Calculated properties

We ran DFT (r2SCAN) on H_i in low-density a-InGaZnO$_4$ (ρ = 5.24 g/cm³) (q = -1, H–Ga = 1.63 Å, H–Zn = 1.75 Å, nearest O at 2.68 Å from H) (remark: a learned potential made the glass; this method's wavenumbers just missed their lab check) and found that its maximum harmonic vibrational wavenumber of H is 1664 cm-1 and its q$_{Bader}$(H) is -0.42 e.